Simulation summary

Q: What does DFT (r2SCAN) give for an O atom (bonded to 3 Ga; 2.56 Å from the defect) at interstitial H (charge -1; as H on metal; nearest metals Ga at 1.5 Å, Zn at 2.6 Å, Ga at 3.0 Å, Ga at 3.0 Å and Ga at 3.1 Å) in a-InGaZnO (In:Ga:Zn = 1:3:2) (remark: such values missed their lab check; a learned potential made the glass; usually not the lowest form at this charge)?
A: The ¹⁷O quadrupolar coupling constant C_Q is 4.96 MHz and the electric-field-gradient (EFG) asymmetry η is 0.60.